DFT results

Q: What does r2SCAN+rVV10 give for Sc-Nb co-doped m-HfO₂ (P21/c), 12.5 cat% Sc and 12.5 cat% Nb (zero stress, one Hf₂₄Sc₄Nb₄O₆₄ special quasirandom structure (SQS)) (remark: not checked against measurements)?
A: The B_VRH is 182 GPa and the GH is 99 GPa.

Task: estimate the PBEsol result for orthorhombic Pca2_1 ZrO₂ doped with Sn on 6.25% of the cation sites, with uncompensated vacancies on 3.12% of the O sites (zero stress, one Zr₃₀Sn₂O₆₂ special quasirandom structure (SQS)) (remark: not checked against measurements).
Answer: B_VRH 181 GPa and GH 92 GPa

Q: What does HSE06 give for polar orthorhombic (Pca21) HfO2 with Sr on 6.25% of the cation sites and compensating vacancies on 3.12% of the O sites, with the dopants filling adjacent cation planes in turn, normal to the polar phase's b axis (stress-free, Hf30Sr2O62 cell) (remark: not checked against measurements)?
A: The B_VRH is 172 GPa and the GH is 96 GPa.

Q: What does r2SCAN+rVV10 give for P21/c HfO₂ with 9.38% of the cations replaced by Mn, charge-balanced by O vacancies at 4.69% site concentration (zero stress, one Hf₂₉Mn₃O₆₁ special quasirandom structure (SQS)) (remark: not checked against measurements)?
A: The B_VRH is 204 GPa and the GH is 90 GPa.